compound; space group; method; result
K1 P2 Rh2; I4/mmm; r2SCAN+rVV10; "volumetric mass density 5.21 g/cm³; formation energy ΔEcp relative to the most competing phases -100 meV/atom; cohesion energy 4.76 eV/atom; D(EF) 0.26 per eV per atom"
SrAuBi; P63mc; r2SCAN+rVV10; "volumetric mass density 9.37 g/cm³; formation energy ΔEcp relative to the most competing phases -67 meV/atom; cohesion energy 3.60 eV/atom; D(EF) 0.03 per eV per atom"
H2 P2 Zn1; C2; r2SCAN meta-GGA; "volumetric mass density 2.76 g/cm³; formation energy ΔEcp relative to the most competing phases 58 meV/atom; cohesion energy 2.73 eV/atom"
P1 Rb1 Se2 Ta2; P63/mmc; r2SCAN+rVV10; "volumetric mass density 8.62 g/cm³; cohesion energy 5.43 eV/atom; D(EF) 0.12 per eV per atom"